r2SCAN+SOC predicts that Ga$_2$Ba$_5$Sb in Fmmm has an average DOS within approximately ±0.4 eV of the Fermi level of 0.859 states/eV per atom.